Calculated properties

With HSE06//r2SCAN+rVV10, we obtain for the SrO-terminated (001) face of tetragonal SrTiO3, bare to begin with, after each of 2.5 O per nm² is replaced by 2 Cl (in-plane supercell area: 1.21 nm2) (remark: a rebuilt layer, which a real surface needn't reach) a highest occupied level of the slab's upper half (relative to vacuum) of -7.58 eV and a lowest unoccupied level of the slab's upper half (relative to vacuum) of -3.82 eV.